DFT results

We ran HSE on Hf3Cu4Ge2 in P-62m, hexagonal (after r2SCAN structural relaxation) and found that its ⟨v_F⟩ is 4.09 ×10⁵ m/s.